- TiHf2NbSe8 [Cmm2]: PBEsol volume 23.8 Å³/atom
- NbSi₃V₄ [I4/mcm, no. 140]: PET-OMAD-S (machine-learned potential) energy of formation -0.57 eV/atom
- Al₂BiLaO₆ [P4/nbm, no. 125]: PBEsol+D3 (remark: doubtful: it includes the strain energy of another functional's geometry) energy relative to the I-42m order 3.462 meV/atom
- MgS₆Zn₅ [Cm, no. 8], +1% axial strain in the [001] direction: PBE lattice constant a 14.32 Å, lattice constant b 3.867 Å, lattice constant c 9.337 Å, density 3.626 g/cm³, mean distance to the nearest neighbour 2.367 Å, shortest distance from S to its first shell of neighbours 2.352 Å
- Pb₃S₂Se [P3̄m1, no. 164]: PET-MAD-S 1.6 (machine-learned potential) (remark: without LO-TO splitting) top optical phonon 224 cm-1
- Al₄As₂PSb [Aem2, no. 39]: PBEsol (remark: doubtful) mean electron mass 0.28 m_e
- CCrNTi [Cm, no. 8], at 4.5 GPa: PBEsol net moment 0.00 μB/atom
- LaNaO₆Ti₂ [P4/mmm, no. 123]: SevenNet-l3i5 (machine-learned potential) volume 12.0 Å³/atom
- InBN2 [Pmma]: LDA calculated smallest direct gap 0.338 eV
- IrO₈TiW₂ [Cmm2, no. 35]: revTPSS density of states within about 0.4 eV of the Fermi level 0.351 states/eV per atom
- F₆NaSb [Fm3̄m, no. 225], uniaxial ε_[110] = +1.6%, ε_⊥ = 0: PBEsol (remark: doubtful) hole mass (harmonic mean over directions) 5.520 m_e
- HfS₄Sn [P3̄m1, no. 164]: PET-OMAD-S+D3(BJ) (machine-learned potential) volume 20.7 Å³/atom
- CdMg₂Se₈Sn₅ [Pm, no. 6], +0.8% (001) biaxial strain: rev-vdW-DF2 longest distance from Cd to its first shell of neighbours 2.754 Å, strain normal to the (001) plane -0.439 %
- BaO₆SrTi₂ [Fm3̄m, no. 225]: PBE (remark: doubtful: it includes the strain energy of another functional's geometry) energy of formation -3.08 eV/atom
- Al₂GaN₃ [Immm, no. 71], uniaxial ε_[100] = +1.6%, ε_⊥ = 0: LDA (remark: doubtful) hole mass (harmonic mean over directions) 0.689 m_e
- AlAs₃Ga₂ [I4̄m2, no. 119], +2% (001) biaxial strain: PBEsol+D3(BJ) energy relative to the unstrained cell 5.994 meV/atom, mean in-plane stress, positive in tension 2.110 GPa